First-principles data

transition-state theory on r2SCAN+rVV10 gives the reaction MoO2Cl2 → MoO2Cl* + Cl* at a full inhibitor layer of octylphosphonic acid (bound by OctPO3H2 → PC8H18O3* + ½ H2; 5.0 per nm²) on TiN(100) (clean surface) (in-plane cell area 1.78 nm², pressure of the gas 10 Pa) (remark: not checked against measurements; a higher saddle may lie on the way; no saddle was found; the product can fall back, so it assumes a further step that takes 1 s; the products lie above the transition state; with estimated vibrations) a log10 of the net rate per site in s⁻¹ at 250 °C, ignoring competing reactions of -14.4, a log10 of the net rate per site in s⁻¹ at 400 °C, ignoring competing reactions of -14.4 and a log10 of the net rate per site in s⁻¹ at 550 °C, ignoring competing reactions of -14.3.
transition-state theory on rev-vdW-DF2//r2SCAN+rVV10 gives the reaction RuCpEt(CO)2 → Ru(C5H5)Et(CO)* + CO* (RuCpEt(CO)2 = dicarbonyl(cyclopentadienyl)(ethyl)ruthenium) at a full inhibitor layer of butanethiol (bound by BuSH → C4H9S* + ½ H2; 5.7 per nm²), less one molecule per cell, on clean (0001) facet of Ru (in-plane cell area 1.57 nm², pressure of the gas 10 Pa) (remark: not checked against measurements; from a constrained structure, not a true saddle; the inhibitors move aside, over an unknown barrier; the top may be a constrained point on the way into the layer; with estimated vibrations) a log10(k/s⁻¹) from the adsorbed state at 250 °C of -4.1.
rev-vdW-DF2//r2SCAN+rVV10 gives an inhibitor layer of butanethiol (bound by BuSH → C4H9S* + ½ H2) on clean (100) facet of Cu (cell footprint 1.01 nm²) (remark: r2SCAN+rVV10 missed its lab check on layers' densities and losses) a reaction energy per added molecule from 0 to 1 per nm² of -1.68 eV.
r2SCAN+rVV10 predicts that the reaction Ru(C5H5)* + H2 → RuH(C5H5)* + H* (with that H on an atom that held the fragment) on amorphous WO3 with 4.1 OH per nm² (a model of tungsten's native oxide), carrying the product of O-H* + RuCp2 → O-Ru(C5H5)* + CpH (cell footprint 1.46 nm²) (remark: not checked against measurements; one patch of a glass that a learned potential made; the path was followed in a higher electronic state; the precursor's own reaction is doubtful) has a transition-state energy relative to the adsorbed state of 1.16 eV, a transition-state energy relative to the separated reactants of 1.08 eV and a reaction energy from the separated reactants to the adsorbed products of 0.83 eV.
HSE06-D3(BJ)//r2SCAN+rVV10 gives tricarbonyl(2,3-dimethylbutadiene)ruthenium adsorbed on fluorine-functionalized amorphous HfO2 at a coverage of 6.7 F/nm² (cell footprint 1.19 nm²) (remark: not checked against measurements; one patch of a glass that a learned potential made; the slab has a lower form) a molecular adsorption energy (negative if bound) of -1.25 eV.
transition-state theory on optB88-vdW//r2SCAN+rVV10 predicts that WF6 adsorbed on a full inhibitor layer of acetic acid (bound by AcOH → C2H3O2* + ½ H2; 7.4 per nm²), less one molecule per cell, on clean (110) facet of W (in-plane cell area 1.48 nm², pressure of the gas 10 Pa) (remark: not checked against measurements; the adsorbed precursor is ionized, so this holds only at about one per cell; with estimated vibrations) has a log10 θ_mol,eq (fractional, non-reactive) at 400 °C of -4.0.
transition-state theory on ωB97M-V//r2SCAN+rVV10 predicts that the reaction O-H* + AlMe2(OiPr) → O-AlMe2* + iPrOH (AlMe2(OiPr) = isopropoxodimethylaluminium) at a full inhibitor layer of bis(dimethylamino)dimethylsilane (bound by SiMe2(NMe2)2 + H* → SiC4H12N* + C2H7N; 2.1 per nm²) on amorphous SiO2 film surface with an areal OH density of 4.1/nm² (in-plane cell area 1.45 nm², pressure of the gas 10 Pa) (remark: not checked against measurements; from a constrained structure, not a true saddle; one patch of a glass that a learned potential made; the slab has a lower form; the top may be a constrained point on the way into the layer; with estimated vibrations) has a log10(k/s⁻¹) from the adsorbed state at 250 °C of 6.5 and a log10 of the rate constant of the reverse reaction in s⁻¹ at 250 °C of 6.1.
r2SCAN+rVV10 gives the reaction Ru(tmm)(CO)3 → Ru(tmm)(CO)2* + CO (Ru(tmm)(CO)3 = tricarbonyl(trimethylenemethane)ruthenium) at a full inhibitor layer of (dimethylamino)trimethylsilane (bound by SiMe3(NMe2) + H* → SiC3H9* + C2H7N; 3.4 per nm²) on Si(100)-(2×1), with one OH and one H on each dimer, and every OH on the same side of the row (1.18 nm² cell) (remark: not checked against measurements; a surface atom is drawn up, over an unknown barrier; from a constrained structure, not a true saddle; its electronic state is in doubt; other bonds change too) a transition-state energy relative to the separated reactants of 5.42 eV, a transition-state energy relative to the adsorbed state of 5.82 eV and a ΔE‡ shift of the TS level by the inhibitor (inhibited − uninhibited, best site on each) of 4.26 eV.